Computed values

[PBEsol] EuCuAs (I4₁md): volume = 20.1 Å³ per atom
[SCAN] Zr2TiWSi4 (Pm), +2.25% biaxial strain in the (001) plane, other dimensions held: average DOS within approximately ±0.2 eV of the Fermi level = 0.527 states/eV per atom